Relaxed structures from a DFT study of Zn on Ga's site at the P core of the Lomer edge dislocation in GaP (F-43m)

They can include metastable forms and reference structures, such as a clean host or a free molecule. Learned potentials proposed many of the starting structures, and made any amorphous part.

The defect in the dipole's cell (Ga279P280Zn, charge -1), relaxed in r2SCAN:
560
Lattice="19.1433 -19.3605 -1.9294 19.1434 19.3605 1.9258 0 0 15.4207" pbc="T T T"
Ga 19.164 -17.3 -0.002
P 17.362 -15.868 -0.001
P 21.182 -15.92 -0.002
Ga 19.654 -11.771 -0.002
Ga 23.492 -11.806 -0.003
Ga 15.904 -11.668 0.002
Ga 12.152 -11.521 0.025
P 25.492 -10.458 -0.003
P 21.593 -10.389 -0.003
P 10.208 -10.265 -0.001
P 14.077 -10.257 -0.007
P 17.821 -10.336 -0.002
Ga 8.295 -6.419 0.001
Ga 12.119 -6.419 0
Ga 15.871 -6.311 -0.001
Ga 19.593 -6.222 -0.002
Ga 23.451 -6.209 -0.002
Ga 27.38 -6.126 -0.003
Ga 31.322 -6.126 -0.003
P 10.207 -5.162 -0.001
P 6.46 -5.025 -0.001
P 13.954 -5.025 -0.001
P 17.658 -4.84 -0.002
P 21.47 -4.828 -0.002
P 25.356 -4.772 -0.002
P 33.345 -4.772 -0.002
P 29.351 -4.658 -0.002
Ga 8.996 -1.19 -0.001
Ga 11.417 -1.19 -0.001
Ga 5.322 -0.792 0
Ga 15.091 -0.792 -0.002
Ga 1.465 -0.714 0
Ga 18.949 -0.714 -0.002
Ga 22.838 -0.668 -0.002
Ga 35.863 -0.668 -0.003
Ga 26.792 -0.575 -0.006
Ga 31.909 -0.575 -0.006
P 18.784 -18.648 1.926
Ga 21.397 -14.553 1.925
Ga 17.585 -14.505 1.925
P 23.408 -13.202 1.925
P 19.548 -13.139 1.925
P 15.845 -12.994 1.926
Ga 10.207 -8.978 1.926
Ga 14.068 -8.973 1.926
Ga 17.822 -8.997 1.926
Ga 21.598 -8.998 1.925
Ga 25.485 -9.025 1.925
P 8.274 -7.709 1.927
P 12.14 -7.709 1.926
P 15.947 -7.625 1.926
P 19.69 -7.591 1.926
P 23.531 -7.614 1.925
P 27.418 -7.565 1.925
Ga 10.207 -3.882 1.927
Ga 6.577 -3.718 1.927
Ga 13.837 -3.718 1.926
Ga 17.466 -3.483 1.926
Ga 21.289 -3.452 1.925
Ga 25.229 -3.369 1.926
Ga 33.472 -3.369 1.925
Ga 29.351 -3.22 1.924
P 8.45 -2.428 1.926
P 11.963 -2.429 1.927
P 4.917 -2.13 1.927
P 15.496 -2.129 1.926
P 19.286 -2.065 1.926
P 23.147 -2.033 1.926
P 35.554 -2.033 1.924
P 27.156 -1.926 1.926
P 31.545 -1.926 1.926
Ga 7.856 1.831 1.927
Ga 12.558 1.831 1.926
Ga 3.882 2.012 1.927
Ga 16.532 2.012 1.926
Ga 20.394 2.06 1.925
Ga 24.187 2.125 1.926
Ga 34.515 2.125 1.924
Ga 27.72 2.597 1.915
Ga 30.982 2.597 1.915
P 10.207 2.984 1.927
P 5.988 3.33 1.927
P 14.426 3.329 1.926
P 18.375 3.44 1.926
P 22.196 3.492 1.926
P 25.762 3.775 1.93
P 32.939 3.777 1.93
P 29.35 4.137 1.94
Ga 8.268 7.415 1.927
Ga 12.146 7.414 1.926
Ga 16.066 7.554 1.926
Ga 19.904 7.589 1.926
Ga 23.654 7.692 1.928
P 10.207 8.88 1.927
P 14.066 8.902 1.926
P 17.965 8.971 1.926
P 21.738 9.024 1.925
P 25.481 9.103 1.92
Ga 23.686 13.049 1.925
Ga 19.965 13.138 1.926
Ga 16.107 13.152 1.927
P 18.088 14.532 1.926
P 21.9 14.52 1.926
Ga 27.407 7.839 1.951
Ga 12.152 -11.52 3.828
Ga 19.163 -17.3 3.853
P 17.362 -15.868 3.852
P 21.182 -15.92 3.853
Ga 19.655 -11.771 3.853
Ga 23.492 -11.805 3.853
Ga 15.905 -11.668 3.851
P 25.492 -10.458 3.853
P 21.593 -10.388 3.853
P 10.207 -10.265 3.853
P 14.078 -10.257 3.859
P 17.821 -10.336 3.854
Ga 8.295 -6.419 3.853
Ga 12.119 -6.419 3.852
Ga 15.871 -6.311 3.853
Ga 19.593 -6.222 3.853
Ga 23.452 -6.208 3.852
Ga 27.38 -6.125 3.852
Ga 31.321 -6.125 3.852
P 10.207 -5.162 3.854
P 6.46 -5.025 3.854
P 13.954 -5.025 3.854
P 17.658 -4.84 3.853
P 21.47 -4.828 3.853
P 25.356 -4.771 3.852
P 33.345 -4.771 3.852
P 29.351 -4.656 3.852
Ga 8.996 -1.19 3.854
Ga 11.418 -1.19 3.854
Ga 5.322 -0.792 3.855
Ga 15.091 -0.792 3.853
Ga 1.464 -0.714 3.855
Ga 18.949 -0.714 3.853
Ga 22.839 -0.667 3.853
Ga 35.863 -0.666 3.852
Ga 26.799 -0.559 3.853
Ga 31.902 -0.559 3.852
P 7.424 0.514 3.854
P 12.989 0.514 3.854
P 3.518 0.665 3.855
P 16.896 0.665 3.853
P 20.773 0.713 3.853
P 24.662 0.786 3.853
P 34.04 0.786 3.851
P 28.231 1.312 3.853
P 30.471 1.313 3.853
Ga 10.207 4.45 3.854
Ga 6.151 4.714 3.854
Ga 14.263 4.713 3.854
Ga 18.161 4.808 3.853
Ga 21.974 4.855 3.853
Ga 25.673 5.118 3.853
Ga 33.031 5.118 3.853
Zn 29.351 5.371 3.852
P 8.248 5.968 3.854
P 12.166 5.968 3.854
P 16.15 6.158 3.854
P 20.011 6.221 3.853
P 23.714 6.365 3.853
P 27.431 6.561 3.853
P 31.272 6.562 3.852
Ga 10.207 10.326 3.854
Ga 14.074 10.335 3.854
Ga 17.96 10.361 3.854
Ga 21.736 10.363 3.853
Ga 25.49 10.387 3.853
P 16.027 11.747 3.854
P 23.611 11.735 3.853
P 12.14 11.796 3.854
P 19.867 11.769 3.853
Ga 18.269 15.909 3.854
Ga 22.091 15.877 3.853
P 20.271 17.295 3.853
P 18.784 -18.648 5.781
Ga 21.392 -14.553 5.78
Ga 17.576 -14.507 5.779
P 23.404 -13.202 5.78
P 19.54 -13.14 5.78
P 15.832 -12.994 5.78
Ga 10.207 -8.973 5.772
Ga 14.069 -8.967 5.781
Ga 17.822 -8.997 5.781
Ga 21.598 -8.998 5.78
Ga 25.484 -9.025 5.78
P 8.274 -7.706 5.782
P 12.14 -7.705 5.782
P 15.948 -7.622 5.783
P 19.69 -7.59 5.781
P 23.531 -7.613 5.78
P 27.418 -7.565 5.78
Ga 10.207 -3.882 5.781
Ga 6.577 -3.717 5.781
Ga 13.837 -3.717 5.781
Ga 17.466 -3.483 5.781
Ga 21.289 -3.452 5.78
Ga 25.229 -3.369 5.779
Ga 33.473 -3.369 5.779
Ga 29.351 -3.22 5.78
P 8.45 -2.428 5.781
P 11.963 -2.428 5.782
P 4.917 -2.129 5.782
P 15.496 -2.129 5.781
P 19.286 -2.065 5.781
P 23.147 -2.033 5.78
P 35.554 -2.033 5.779
P 27.156 -1.926 5.779
P 31.546 -1.926 5.778
Ga 7.857 1.831 5.782
Ga 12.558 1.831 5.781
Ga 3.882 2.012 5.782
Ga 16.532 2.012 5.781
Ga 20.395 2.06 5.78
Ga 24.187 2.124 5.78
Ga 34.514 2.125 5.779
Ga 27.721 2.598 5.791
Ga 30.981 2.597 5.793
P 10.207 2.984 5.782
P 5.988 3.33 5.782
P 14.426 3.329 5.781
P 18.375 3.44 5.781
P 22.196 3.492 5.78
P 25.763 3.775 5.776
P 32.939 3.776 5.775
P 29.351 4.14 5.765
Ga 8.268 7.415 5.782
Ga 12.146 7.415 5.782
Ga 16.066 7.555 5.781
Ga 19.904 7.589 5.781
Ga 23.653 7.692 5.777
Ga 27.406 7.84 5.755
P 10.207 8.881 5.782
P 14.066 8.903 5.782
P 17.964 8.971 5.782
P 21.737 9.024 5.781
P 25.48 9.103 5.785
Ga 23.686 13.049 5.78
Ga 19.964 13.138 5.781
Ga 16.106 13.152 5.781
P 18.088 14.533 5.781
P 21.899 14.52 5.781
Ga 19.163 -17.301 7.708
P 17.36 -15.868 7.708
P 21.181 -15.92 7.708
Ga 19.652 -11.773 7.708
Ga 23.491 -11.806 7.708
Ga 15.903 -11.671 7.707
Ga 12.143 -11.512 7.701
P 25.491 -10.458 7.707
P 21.591 -10.389 7.708
P 10.207 -10.254 7.708
P 14.074 -10.26 7.708
P 17.818 -10.337 7.709
Ga 8.296 -6.417 7.708
Ga 12.118 -6.416 7.708
Ga 15.872 -6.309 7.71
Ga 19.593 -6.221 7.708
Ga 23.451 -6.208 7.707
Ga 27.38 -6.126 7.707
Ga 31.322 -6.126 7.707
P 10.207 -5.159 7.71
P 6.46 -5.024 7.71
P 13.954 -5.024 7.709
P 17.658 -4.839 7.709
P 21.47 -4.828 7.708
P 25.356 -4.771 7.707
P 33.345 -4.772 7.706
P 29.351 -4.658 7.707
Ga 8.996 -1.19 7.709
Ga 11.418 -1.19 7.709
Ga 5.322 -0.792 7.71
Ga 15.092 -0.791 7.708
Ga 1.464 -0.714 7.71
Ga 18.95 -0.714 7.708
Ga 22.838 -0.668 7.708
Ga 35.864 -0.668 7.707
Ga 26.791 -0.575 7.711
Ga 31.91 -0.575 7.71
P 7.424 0.514 7.709
P 12.989 0.515 7.709
P 3.517 0.665 7.71
P 16.896 0.665 7.708
P 20.773 0.712 7.708
P 24.662 0.783 7.708
P 34.04 0.784 7.706
P 28.232 1.289 7.713
P 30.47 1.288 7.714
Ga 10.207 4.45 7.709
Ga 6.149 4.714 7.709
Ga 14.265 4.713 7.709
Ga 18.166 4.807 7.708
Ga 21.982 4.853 7.707
Ga 25.669 5.095 7.702
Ga 33.032 5.096 7.701
Ga 29.35 5.345 7.693
P 8.247 5.968 7.709
P 12.168 5.968 7.709
P 16.153 6.158 7.709
P 20.018 6.22 7.708
P 23.726 6.366 7.707
P 27.425 6.573 7.701
P 31.276 6.574 7.701
Ga 10.207 10.326 7.709
Ga 14.074 10.335 7.709
Ga 17.96 10.361 7.709
Ga 21.735 10.364 7.708
Ga 25.488 10.393 7.707
P 16.027 11.747 7.709
P 23.609 11.739 7.71
P 12.14 11.796 7.709
P 19.867 11.77 7.709
Ga 18.269 15.909 7.709
Ga 22.091 15.877 7.708
P 20.271 17.295 7.708
P 18.784 -18.648 9.636
Ga 21.392 -14.553 9.636
Ga 17.576 -14.508 9.636
P 23.404 -13.203 9.635
P 19.539 -13.14 9.636
P 15.832 -12.994 9.637
Ga 10.207 -8.968 9.637
Ga 14.066 -8.97 9.636
Ga 17.821 -8.998 9.636
Ga 21.596 -8.999 9.635
Ga 25.484 -9.026 9.635
P 8.274 -7.704 9.637
P 12.14 -7.704 9.636
P 15.945 -7.625 9.636
P 19.689 -7.591 9.636
P 23.53 -7.614 9.635
P 27.417 -7.566 9.635
Ga 10.207 -3.88 9.637
Ga 6.577 -3.716 9.637
Ga 13.837 -3.716 9.637
Ga 17.467 -3.482 9.636
Ga 21.288 -3.452 9.636
Ga 25.226 -3.374 9.636
Ga 33.476 -3.375 9.636
Ga 29.351 -3.226 9.636
P 8.45 -2.427 9.637
P 11.963 -2.427 9.637
P 4.917 -2.129 9.638
P 15.497 -2.128 9.636
P 19.286 -2.064 9.636
P 23.147 -2.034 9.636
P 35.554 -2.034 9.635
P 27.154 -1.934 9.637
P 31.548 -1.934 9.637
Ga 7.856 1.831 9.637
Ga 12.558 1.831 9.637
Ga 3.881 2.012 9.638
Ga 16.533 2.012 9.636
Ga 20.395 2.059 9.636
Ga 24.184 2.119 9.635
Ga 34.518 2.12 9.633
Ga 27.706 2.574 9.634
Ga 30.997 2.574 9.635
P 10.207 2.984 9.637
P 5.987 3.33 9.637
P 14.427 3.329 9.637
P 18.377 3.44 9.636
P 22.198 3.492 9.636
P 25.762 3.773 9.634
P 32.939 3.773 9.633
P 29.351 4.123 9.638
Ga 8.268 7.415 9.637
Ga 12.147 7.414 9.637
Ga 16.067 7.554 9.636
Ga 19.906 7.588 9.636
Ga 23.654 7.689 9.634
Ga 27.414 7.848 9.628
P 10.207 8.88 9.637
P 14.067 8.902 9.636
P 17.967 8.97 9.636
P 21.74 9.024 9.636
P 25.483 9.1 9.635
Ga 19.965 13.139 9.636
Ga 23.686 13.052 9.637
Ga 16.107 13.152 9.636
P 18.088 14.533 9.636
P 21.899 14.521 9.637
Ga 19.163 -17.301 11.564
P 17.36 -15.868 11.564
P 21.181 -15.921 11.563
Ga 19.652 -11.772 11.564
Ga 23.49 -11.806 11.563
Ga 15.903 -11.671 11.566
Ga 12.143 -11.512 11.572
P 25.491 -10.458 11.563
P 21.591 -10.389 11.563
P 10.207 -10.254 11.566
P 14.074 -10.26 11.564
P 17.818 -10.337 11.564
Ga 8.296 -6.417 11.566
Ga 12.118 -6.416 11.565
Ga 15.871 -6.309 11.563
Ga 19.592 -6.222 11.563
Ga 23.45 -6.21 11.563
Ga 27.379 -6.128 11.563
Ga 31.322 -6.129 11.562
P 10.207 -5.159 11.564
P 6.46 -5.024 11.565
P 13.954 -5.024 11.564
P 17.658 -4.839 11.563
P 21.469 -4.829 11.563
P 25.355 -4.775 11.563
P 33.347 -4.776 11.562
P 29.351 -4.661 11.562
Ga 8.996 -1.189 11.565
Ga 11.418 -1.189 11.565
Ga 5.322 -0.792 11.565
Ga 15.092 -0.791 11.564
Ga 1.464 -0.714 11.566
Ga 18.95 -0.714 11.564
Ga 22.837 -0.67 11.563
Ga 35.865 -0.669 11.562
Ga 26.788 -0.576 11.563
Ga 31.913 -0.576 11.563
P 7.424 0.515 11.565
P 12.99 0.515 11.564
P 3.517 0.665 11.566
P 16.897 0.665 11.564
P 20.774 0.712 11.564
P 24.661 0.784 11.564
P 34.041 0.784 11.562
P 28.231 1.293 11.563
P 30.471 1.293 11.563
Ga 10.207 4.45 11.564
Ga 6.149 4.714 11.565
Ga 14.266 4.713 11.564
Ga 18.166 4.807 11.564
Ga 21.982 4.852 11.564
Ga 25.666 5.092 11.563
Ga 33.035 5.092 11.563
Ga 29.351 5.365 11.563
P 8.246 5.968 11.565
P 12.168 5.968 11.564
P 16.154 6.158 11.564
P 20.019 6.22 11.564
P 23.726 6.366 11.563
P 27.42 6.576 11.563
P 31.281 6.576 11.562
Ga 10.207 10.326 11.564
Ga 14.074 10.334 11.564
Ga 17.962 10.361 11.564
Ga 21.737 10.363 11.563
Ga 25.492 10.39 11.563
P 16.028 11.746 11.564
P 23.612 11.735 11.563
P 12.141 11.795 11.564
P 19.869 11.769 11.564
Ga 18.27 15.908 11.564
Ga 22.091 15.878 11.564
P 20.271 17.296 11.564
P 18.784 -18.648 13.491
Ga 21.392 -14.553 13.491
Ga 17.576 -14.506 13.493
P 23.404 -13.202 13.491
P 19.54 -13.14 13.491
P 15.832 -12.993 13.493
Ga 10.207 -8.973 13.501
Ga 14.069 -8.967 13.491
Ga 17.822 -8.997 13.492
Ga 21.597 -8.999 13.491
Ga 25.484 -9.026 13.49
P 8.274 -7.706 13.492
P 12.14 -7.705 13.492
P 15.948 -7.622 13.49
P 19.69 -7.591 13.491
P 23.53 -7.614 13.491
P 27.417 -7.566 13.491
Ga 10.207 -3.882 13.493
Ga 6.577 -3.717 13.493
Ga 13.837 -3.717 13.492
Ga 17.466 -3.483 13.491
Ga 21.288 -3.453 13.491
Ga 25.226 -3.375 13.489
Ga 33.476 -3.375 13.489
Ga 29.351 -3.226 13.489
P 8.45 -2.428 13.492
P 11.963 -2.428 13.492
P 4.917 -2.129 13.493
P 15.496 -2.129 13.491
P 19.286 -2.065 13.491
P 23.146 -2.034 13.491
P 35.554 -2.034 13.49
P 27.153 -1.934 13.488
P 31.548 -1.934 13.488
Ga 7.856 1.831 13.493
Ga 12.558 1.831 13.492
Ga 3.881 2.012 13.493
Ga 16.533 2.012 13.492
Ga 20.395 2.059 13.492
Ga 24.184 2.119 13.493
Ga 34.518 2.12 13.491
Ga 27.706 2.574 13.492
Ga 30.996 2.575 13.492
P 10.207 2.984 13.492
P 5.987 3.33 13.492
P 14.427 3.329 13.492
P 18.377 3.44 13.492
P 22.198 3.492 13.492
P 25.762 3.773 13.493
P 32.939 3.774 13.492
P 29.351 4.124 13.488
Ga 8.268 7.415 13.492
Ga 12.147 7.414 13.492
Ga 16.067 7.554 13.492
Ga 19.906 7.588 13.492
Ga 23.655 7.689 13.493
Ga 27.415 7.848 13.499
P 10.207 8.88 13.492
P 14.067 8.902 13.492
P 17.967 8.971 13.492
P 21.74 9.024 13.491
P 25.483 9.1 13.491
Ga 16.108 13.15 13.492
Ga 19.965 13.138 13.491
Ga 23.686 13.051 13.49
P 18.088 14.532 13.491
P 21.899 14.521 13.49
P 7.424 0.514 15.42
P 12.989 0.514 15.419
P 3.517 0.665 15.421
P 16.896 0.665 15.419
P 20.773 0.712 15.419
P 24.662 0.783 15.419
P 34.04 0.784 15.418
P 28.232 1.289 15.413
P 30.47 1.289 15.413
Ga 10.207 4.45 15.42
Ga 6.149 4.714 15.42
Ga 14.265 4.713 15.419
Ga 18.166 4.808 15.42
Ga 21.982 4.854 15.421
Ga 25.67 5.095 15.425
Ga 33.032 5.096 15.424
Ga 29.351 5.344 15.435
P 8.247 5.968 15.42
P 12.168 5.968 15.419
P 16.153 6.158 15.419
P 20.018 6.22 15.419
P 23.726 6.366 15.42
P 27.426 6.573 15.425
P 31.276 6.574 15.424
Ga 10.207 10.326 15.42
Ga 14.074 10.334 15.42
Ga 17.961 10.361 15.419
Ga 21.736 10.363 15.419
Ga 25.489 10.393 15.419
P 16.028 11.746 15.42
P 23.61 11.738 15.416
P 12.141 11.795 15.42
P 19.868 11.769 15.419
Ga 18.27 15.908 15.419
Ga 22.091 15.877 15.419
P 20.271 17.295 15.419
